second transition state in the aqueous cleavage of the Ge-Ge bond of Ge(OH)-Ge at a corner of a ten-atom cage cut from germanium and capped with H, as on a (111) face (a cluster model of germanium) by F⁻, 3 further explicit waters, etchant at 1 mol/L, direct path with no adduct; at this point: H transfer by ωB97M-V/SMD//B3LYP-D4 => intrinsic atomic orbital (IAO) charge on the Ge center 0.96 e, net atomic charge of the leaving Ge from IAO population analysis -0.10 e
rhombohedral perovskite LAO, C in an interstitial position (C_i) by r²SCAN => QTAIM charge of the C atom with the defect in the +4 charge state 2.25 e, QTAIM charge of the C atom with the defect in the +3 charge state 1.58 e, QTAIM charge of the C atom with the defect in the +2 charge state 0.91 e, QTAIM charge of the C atom with the defect in the +1 charge state 0.54 e, QTAIM charge of the C atom with the defect in the 0 charge state -0.14 e, QTAIM charge of the C atom with the defect in the -1 charge state -0.67 e
tetragonal molybdenum disilicide (MoSi2) (space group #139), Rh hopping between interstitial positions by r²SCAN => QTAIM charge of Rh in the ground-state configuration -2.70 e, m_Rh, lowest-energy state 0 μB, defect relaxation volume in the ground state 25.6 Å³, closest Rh-Si contact in the lowest-energy structure 2.14 Å, closest Rh-Mo contact in the lowest-energy structure 2.66 Å
CH2C(CH2)N on Ni/Si-terminated NiSi(111) with 2.6 preadsorbed Ni atoms/nm², simulation cell of 1.16 nm² in the surface plane by rev-vdW-DF2 (remark: this method missed its lab check on clean surfaces; the surface itself rearranges) => adsorption energy difference from the bare surface (positive if weaker) 0.79 eV
the reaction HCO* → CH* + O* on Al-terminated NiAl(100) by harmonic transition-state theory on optB88-vdW//rev-vdW-DF2 (remark: the same calculation in rev-vdW-DF2 missed its lab check on barriers) => log10 of the rate constant of the forward reaction in s⁻¹ at 200 °C 9.6, log10 of the rate constant of the forward reaction in s⁻¹ at 300 °C 10.3, log10 of the rate constant of the forward reaction in s⁻¹ at 400 °C 10.7, log10 of the site-normalized backward rate constant in s⁻¹ at unit coverages, 300 °C -0.2
Si(110) with a single hydrogen atom chemisorbed on each first-layer silicon atom, etch step (*Si)(*SiH)2SiI + HI(g) → (*SiH)2SiI2 + *SiH (HI breaking the Si-Si back bond), periodic slab with a lateral area of 1.25 nm² by r²SCAN+rVV10 (remark: its k-points omit Γ, so the gap may be too wide) => highest occupied level of the slab relative to the vacuum level before reaction -5.46 eV, pre-reaction lowest unoccupied energy level of the slab with respect to vacuum -3.39 eV
zinc-blende CdTe (space group F-43m), Ru on Cd's site, net spin 4 μB at charge 0 and 3 μB at charge -1 by r²SCAN (remark: this method missed its lab check) => (0/−1) defect level above the top of the valence band 0.91 eV, (0/−1) defect level below the bottom of the conduction band 0.26 eV
ScF3(100) at its fivefold site, reaction Sc(N2H4)* + N2H4(g) → Sc(N2H4)2* at a top Sc atom (originally bonded to 5 F), lateral cell area of 1.62 nm² by r²SCAN+rVV10 (remark: not checked against measurements; a state may be metastable; includes a rearrangement of the surface) => energy change on ligand uptake -1.20 eV
amorphous In-Ga-Zn oxide (In:Ga:Zn = 5:1:6), Zn atom (bonded to 4 O; 3.54 Å from the defect) at an O vacancy with one H 3.7 Å away (charge -1; as H on metal; the missing O was bonded to 2 In and 2 Zn; the metals nearest to the vacant site are Zn at 1.8 Å, In at 2.0 Å, Zn at 2.3 Å, In at 2.7 Å and In at 3.4 Å) by r²SCAN (remark: not checked against measurements; a learned potential made the glass; it may ionize in a larger cell; metals trap two of the electrons, and in HSE06 such forms are almost never as stable as charge +1; without the cell's charged background, about 0.2 eV higher per unit of positive charge; with the core hole its sign may differ) => initial-state Zn 1s core-level shift (CLS) from the mean Zn binding energy in the defect-free film -0.32 eV, initial-state ΔBE(Zn 1s) vs. the same atom without the defect -0.15 eV
the reaction Ir(MeCp)(cod)* + O* → Ir(cyclo[CCH2CH2CHCHCH2CH2CH])(MeCp)* + OH* on Ir(111) precovered with 5.0 O per nm², 1.61 nm² cell, cod: 1,5-cyclooctadiene by r²SCAN+rVV10//rev-vdW-DF2 (remark: the same calculation in rev-vdW-DF2 missed its lab check on clean surfaces' barriers; the clean surface's cell may differ in width) => transition-state energy relative to that on the clean surface, both referenced to the gas phase -0.02 eV
BP (space group F-43m), interstitial Cu at the coherent twin boundary on (111), a rotation twin, charge +1 by r²SCAN (VASP) (remark: not checked against measurements; uncertain by about 0.005 eV from the potential step across the fault) => minimum segregation energy over sites in the planar fault, for the side of the polar fault on which the defect has the lower energy, negative if bound to the fault 0.037 eV, minimum segregation energy over sites near the planar fault, for the side of the polar fault on which the defect has the lower energy, negative if bound to the fault -0.001 eV
H_i at the SiO2/Al0.25Ga0.75N interface for both polarities of Al0.25Ga0.75N, Al0.25Ga0.75N side of interface 2, 2.6 Å in, N face (000-1) against SiO2, bonds to 1 N when q = +1, to 3 Al when q = -1 by HISS (remark: one site in one model; the H stays a proton, with its electrons on the stack's own atoms; its depth differs with its charge; the same calculation in HSE06 missed its lab check) => effective correlation energy U for defect charge q = 0 -1.59 eV
sixth transition state in the aqueous cleavage of the Si-N bond of Si(NH2)2(OH)-NHSiH3 (a cluster model of silicon nitride) by water, 6 further explicit waters, in pure water, associative path; at this point: Si-N breaks by ωB97M-V/SMD//B3LYP-D4 => Wiberg bond index of the Si–N bond to the leaving group 0.22, intrinsic atomic orbital (IAO) charge on the Si center 1.77 e, net atomic charge of the leaving N from IAO population analysis -0.96 e
amorphous ternary oxide containing gallium and zinc in a mole ratio of 1 to 2, O atom (bonded to 1 Ga and 2 Zn; 2.93 Å from the defect) at interstitial H (charge -1; as a hydroxyl; nearest metals Ga at 2.3 Å, Zn at 2.4 Å, Zn at 2.6 Å, Zn at 2.7 Å and Zn at 3.0 Å) by r²SCAN (remark: such values missed their lab check; a learned potential made the glass; metals trap two of the electrons, and in HSE06 such forms are almost never as stable as charge +1; includes a lasting rearrangement of the glass) => ¹⁷O quadrupolar coupling constant C_Q -4.16 MHz, η_Q 0.69
In–Sb bond scission in In(OH)2(H2O)-SbH2, a molecular model of InSb, via acidic hydrolysis with H3O⁺ in water, reactants plus 3 explicit H2O, etchant conc. 1 M, hydrolysis route by LC-ωPBE-D3(BJ)/SMD//B3LYP-D4 (remark: this method missed its lab check; the change with temperature is unreliable; the metal has fewer neighbors than in many solids, so may react far more easily than its film; the metal may hold too few waters; ωB97M-V's barriers on metals are below measured ones) => decadic logarithm of the Eyring–Polanyi rate per bond in s⁻¹ at 80 °C with etchant at 1 mol dm⁻³ -4.4, decadic logarithm of the Eyring–Polanyi rate per bond in s⁻¹ at 160 °C with etchant at 1 mol dm⁻³ -1.6
W2C (space group P-31m), Au migration by the vacancy mechanism, on W's site, paired with a vacancy of W, rich limits set by the pure elements or spontaneous vacancies, ignoring other compounds by r²SCAN (remark: this method missed its lab check; diffusion in real samples may be far faster) => Q with thermal equilibrium vacancies (W-rich limit) 4.10 eV, Q with thermal equilibrium vacancies (C-rich limit) 4.06 eV